Compound	System	Functional	Shortest Ta-Cu contact [angstrom]	Bader charge of the Ta solute [e]	Normal expansion relative to the clean grain boundary [angstrom]
Ta-decorated Σ7(321)/[-111] STGB in fcc-Cu	on Cu sites, solute coverage 4.18 atoms/nm²	r2SCAN	2.60	1.26	0.04